DFT results

Task: estimate the DFT-PBE result for Zn$_{2}$PbGeO$_{6}$ in R3, rhombohedral.
Answer: volume per atom 11 Å³/atom

Task: estimate the DFT-PBEsol result for Cd2Zn8S8TeSe in Pm (+0.75% uniaxial strain along [100]).
Answer: distance from sulfur to the furthest atom in its first coordination sphere 2.521 Å and average lateral strain -0.228 %

Task: estimate the DFT-PBE result for HfNbCN in P3m1, trigonal.
Answer: density of states N(E) averaged over approximately E$_{F}$ ± 0.2 eV 0.174 states/eV per atom and average electron speed at the Fermi level 4.638 10⁵ m/s

Q: What does rVV10 give for 1T-ZrTe2 in P-3m1?
A: The volume per atom is 31 Å³/atom.

Q: What does MACE-MPA-0 (machine-learned potential) give for InScSe3 in P63/mmc?
A: The formation energy from the elements is -1.0 eV/atom.

Task: estimate the MACE-MPA-0 (machine-learned potential) result for ScBiRu2O6 in R3.
Answer: volume per atom 12 Å³/atom

Task: estimate the MEAM (force field) result for Fe$_{15}$Co in Pm$\bar{3}$m, cubic (-1% uniaxial deformation along [001]).
Answer: strain energy 0.490 meV atom⁻¹ and stress along the uniaxial loading direction (positive for tension) -1.346 GPa

Task: estimate the DFT (r2SCAN) result for AlGaSe$_{3}$ in C2/m, monoclinic (remark: doubtful: it includes the strain energy of another functional's geometry).
Answer: formation energy from the elements -0.7 eV/atom